Hf2CoNi2Si4 (P3m1), neutral V(Hf) (next to 3 Co), 36-atom cell / r2SCAN meta-GGA / density of states within about 0.4 eV of the Fermi energy: 0.476 states/eV per atom
Nb2VRh (P42/mmc), Zr(V), 1 in 8 / DFT (PBEsol) / density of states within about 0.4 eV of the Fermi energy: 0.974 states/eV per atom
Zr5Ge3N (P63/mcm), neutral Zr-on-Ge antisite, 36-atom cell / DFT (PBEsol) / density of states within about 0.4 eV of the Fermi energy: 0.496 states/eV per atom
Si5C7 (Pmm2) / DFT (PBEsol) / density of states within about 0.4 eV of the Fermi energy: 0.110 states/eV per atom
TlTe (C2/c), Si(Tl), 1 in 16 / r2SCAN meta-GGA (remark: doubtful) / density of states within about 0.4 eV of the Fermi energy: 0.177 states/eV per atom
D024 TiPt3 / MS-PBEl / density of states within about 0.4 eV of the Fermi energy: 0.491 states/eV per atom
TaNb2Mo3 (Cmm2) / DFT (PBEsol) / density of states within about 0.4 eV of the Fermi energy: 0.708 states/eV per atom
ScIn2S4 (Imma), neutral V(Sc), 28-atom cell / HSE06 hybrid DFT / density of states within about 0.4 eV of the Fermi energy: 0.155 states/eV per atom
La2CrAl3 (P63/mmc), Mn(Cr), 1 in 6 / DFT (PBEsol) / density of states within about 0.4 eV of the Fermi energy: 0.737 states/eV per atom / spin polarisation near the Fermi level: -13.15 % / total spin moment per cell: 13.8 μ_B / maximum local spin moment: 3.010 μ_B
ZrPt3Se5Te3 (P3m1), S substituting for Se (site 5 of 5), 1 in 15 / HISS / density of states within about 0.4 eV of the Fermi energy: 0.239 states/eV per atom
Ag12InSn3 (P4/mmm), neutral Ag vacancy (site 4 of 5), 32-atom cell / DFT (PBEsol) / density of states within about 0.4 eV of the Fermi energy: 0.329 states/eV per atom
RuZn4 (I4/m), Cd(Zn), 1 in 20 / r2SCAN meta-GGA / density of states within about 0.4 eV of the Fermi energy: 0.341 states/eV per atom
TaNb2ReS8 (Imm2, No. 44), neutral Re antisite on the S site (site 2 of 4), 24-atom simulation cell / BEEF-vdW / density of states within about 0.4 eV of the Fermi energy: 0.364 states/eV per atom
Cu5Sb (C2/m) / HSE06 hybrid DFT / density of states within about 0.4 eV of the Fermi energy: 0.199 states/eV per atom
NbMoPt14 (P4/mmm) / r2SCAN meta-GGA / density of states within about 0.4 eV of the Fermi energy: 0.855 states/eV per atom
ScCu5 (P6/mmm), Zn(Cu) (6-fold site), 1 in 30 / HISS / density of states within about 0.4 eV of the Fermi energy: 0.374 states/eV per atom